Simulation summary

| Crystal | Symmetry | System | Theory | Volume per atom [A^3/atom] |
|---|---|---|---|---|
| Hf2 O6 Pb1 Sn1 | #38 | +1% biaxial strain in the (010) plane | DFT (r2SCAN) | 14.3 |
| N3 Sc2 Y1 | #164 | - | WC | 12.3 |
| InSn | Pm-3m | - | rev-vdW-DF2 | 28.4 |
| 1T-LiTiSe$_2$ | - | - | DFT (LDA) | 17.1 |
| Ca1 O6 Sr1 Ta2 | #44 | -1.2% biaxial strain in the (001) plane | DFT (r2SCAN) | 12.6 |
| Ni2Ge | P63/mmc | at 20 GPa | PET-OMAD-S (machine-learned potential) | 10.5 |
| Al1 Ga2 In1 Sb4 | #25 | -0.5% uniaxial strain along [100] | DFT (r2SCAN) | 30.4 |
| InBSBr4 | F-43m | - | PET-MAD-S 1.6 (machine-learned potential) | 31.2 |